Computed values

[r2SCAN+rVV10] bare amorphous HfO2, top Hf atom (originally bonded to 5 O) carrying 3 CH3COO (the surface has 3 H on its O atoms), 1.19 nm² cell (remark: a state may be metastable; one patch of a glass that a learned potential made): q_Bader(Hf) = 2.78 e, combined Bader charge of the ligands = -2.23 e, outward atomic displacement of Hf = 0.57 Å, minimum Hf-surface bond length = 2.01 Å, number of remaining Hf–surface bonds = 5
[r2SCAN+rVV10] bare monoclinic HfO2(-111), top Hf atom (originally bonded to 6 O) carrying 1 HCOO (the surface has 1 H on its O atoms), 1.31 nm² cell: q_Bader(Hf) = 2.77 e, combined Bader charge of the ligands = -0.75 e, outward atomic displacement of Hf = 0.05 Å, minimum Hf-surface bond length = 2.08 Å, number of remaining Hf–surface bonds = 6
[r2SCAN+rVV10] amorphous HfF4 model, top Hf atom (originally bonded to 6 F) carrying 4 hfac (the surface has 4 F fewer), 1.39 nm² slab cell (remark: a state may be metastable; crowded by its periodic images; one site of one small amorphous model): q_Bader(Hf) = 2.84 e, combined Bader charge of the ligands = -2.74 e, outward atomic displacement of Hf = 2.83 Å, minimum Hf-surface bond length = 2.20 Å, number of remaining Hf–surface bonds = 1